{"compound": "TiAs", "space_group": "P63/mmc", "method": "DFT (PBEsol)", "intrinsic resistivity at 300 K [μΩ·cm]": 32}
{"compound": "HfGeSe", "space_group": "P4/nmm", "method": "DFT (PBEsol)", "intrinsic resistivity at 300 K [μΩ·cm]": 19}
{"compound": "ThB2", "space_group": "P6/mmm", "method": "r2SCAN meta-GGA", "intrinsic resistivity at 300 K [μΩ·cm]": 14}
{"compound": "YThP2", "space_group": "R-3m", "method": "r2SCAN meta-GGA", "intrinsic resistivity at 300 K [μΩ·cm]": 15}
{"compound": "ZrNbGe2Sb2", "space_group": "P4mm", "method": "r2SCAN meta-GGA", "intrinsic resistivity at 300 K [μΩ·cm]": 30}
{"compound": "LaPdCd2", "space_group": "Cmcm", "method": "DFT (PBEsol)", "intrinsic resistivity at 300 K [μΩ·cm]": 29}
{"compound": "Ti2TlC", "space_group": "P63/mmc", "method": "DFT (PBEsol)", "intrinsic resistivity at 300 K [μΩ·cm]": 11}
{"compound": "RhHg2", "space_group": "P4/mmm", "method": "DFT (PBEsol)", "intrinsic resistivity at 300 K [μΩ·cm]": 5}
{"compound": "LuSbTe", "space_group": "P4/nmm", "method": "DFT (PBEsol)", "intrinsic resistivity at 300 K [μΩ·cm]": 21}
{"compound": "LuMgInGa", "space_group": "Pmmm", "method": "r2SCAN meta-GGA", "intrinsic resistivity at 300 K [μΩ·cm]": 10}
{"compound": "Sr2N", "space_group": "R-3m", "method": "DFT (PBEsol)", "intrinsic resistivity at 300 K [μΩ·cm]": 9}
{"compound": "LiNiZn", "space_group": "Imm2", "method": "DFT (PBEsol)", "intrinsic resistivity at 300 K [μΩ·cm]": 7}
{"compound": "YNbGeH", "space_group": "I4/mmm", "method": "DFT (PBEsol)", "intrinsic resistivity at 300 K [μΩ·cm]": 18}
{"compound": "ScPd3Au", "space_group": "Cmmm", "method": "r2SCAN meta-GGA", "intrinsic resistivity at 300 K [μΩ·cm]": 9}
{"compound": "Zr6TcAs2", "space_group": "P-62m", "method": "r2SCAN meta-GGA", "intrinsic resistivity at 300 K [μΩ·cm]": 152}
{"compound": "Ni3ZnGaGe", "space_group": "P-6m2", "method": "DFT (PBEsol)", "intrinsic resistivity at 300 K [μΩ·cm]": 8}
{"compound": "YSiH", "space_group": "Cmcm", "method": "r2SCAN meta-GGA", "intrinsic resistivity at 300 K [μΩ·cm]": 18}
{"compound": "KCa2Cu2", "space_group": "P-6m2", "method": "r2SCAN meta-GGA", "intrinsic resistivity at 300 K [μΩ·cm]": 7}
{"compound": "ZrBe2", "space_group": "P63/mmc", "method": "DFT (PBEsol)", "intrinsic resistivity at 300 K [μΩ·cm]": 44}
{"compound": "LiPtCu6", "space_group": "P4/mmm", "method": "r2SCAN meta-GGA", "intrinsic resistivity at 300 K [μΩ·cm]": 4}
{"compound": "MgPdAs", "space_group": "F-43m", "method": "r2SCAN meta-GGA", "intrinsic resistivity at 300 K [μΩ·cm]": 24}
{"compound": "Th3B2C3", "space_group": "P2/m", "method": "r2SCAN meta-GGA", "intrinsic resistivity at 300 K [μΩ·cm]": 52}
{"compound": "ordered Ta0.5Nb0.5B2", "space_group": "P6/mmm", "method": "DFT (PBEsol)", "intrinsic resistivity at 300 K [μΩ·cm]": 9}
{"compound": "YCuGa3", "space_group": "I4mm", "method": "r2SCAN meta-GGA", "intrinsic resistivity at 300 K [μΩ·cm]": 18}
{"compound": "NaPtH3", "space_group": "Pm-3m", "method": "DFT (PBEsol)", "intrinsic resistivity at 300 K [μΩ·cm]": 1}
{"compound": "Mg2CdIn", "space_group": "P4/mmm", "method": "r2SCAN meta-GGA", "intrinsic resistivity at 300 K [μΩ·cm]": 6}
{"compound": "YAlSi", "space_group": "Cmcm", "method": "DFT (PBEsol)", "intrinsic resistivity at 300 K [μΩ·cm]": 17}
{"compound": "Zr2TlC MAX phase", "method": "r2SCAN meta-GGA", "intrinsic resistivity at 300 K [μΩ·cm]": 15}
{"compound": "Cu3Au-type ZrIr3", "method": "r2SCAN meta-GGA", "intrinsic resistivity at 300 K [μΩ·cm]": 9}
{"compound": "KAlGe", "space_group": "P4/nmm", "method": "DFT (PBEsol)", "intrinsic resistivity at 300 K [μΩ·cm]": 88}
{"compound": "ThP", "space_group": "Fm-3m", "measured": "resistivity 34 μΩ cm (rocksalt, 293 K, specimen not of high purity or density)", "method": "DFT (PBEsol)", "intrinsic resistivity at 300 K [μΩ·cm]": 12}
{"compound": "BaZn5", "space_group": "Cmcm", "method": "r2SCAN meta-GGA", "intrinsic resistivity at 300 K [μΩ·cm]": 33}